compound & space group & method & result \\
\hline
CsK$_2$Na$_3$Br$_6$ & No. 12 & r2SCAN+rVV10 & electric field gradient V$_{zz}$ at Cs -6.88 ×10²¹ V/m²; quadrupole asymmetry parameter for cesium 0.62; magnitude of C$_Q$(Cs) 0.571 MHz; highest nuclear quadrupole resonance frequency of cesium 0.117 MHz; electric field gradient V$_{zz}$ at K -1.08 ×10²¹ V/m²; quadrupole asymmetry parameter for potassium 0.31 \\
Mg7Ag & I4/mmm & DFT (r2SCAN) & electric field gradient V$_{zz}$ at Ag 0.55 ×10²¹ V/m²; quadrupole asymmetry parameter for silver 0.00 \\
C15H10Cl2O & P-1 & r2SCAN+rVV10 & electric field gradient V$_{zz}$ at O -17.4 ×10²¹ V/m²; quadrupole asymmetry parameter for oxygen 0.15; magnitude of C$_Q$(O) 10.7 MHz; highest nuclear quadrupole resonance frequency of oxygen 3.21 MHz \\
Ti5Ru4Zn & P4/mmm & DFT (r2SCAN) & electric field gradient V$_{zz}$ at Zn 1.89 ×10²¹ V/m²; quadrupole asymmetry parameter for zinc 0.00; magnitude of C$_Q$(Zn) 5.58 MHz; highest nuclear quadrupole resonance frequency of zinc 1.67 MHz \\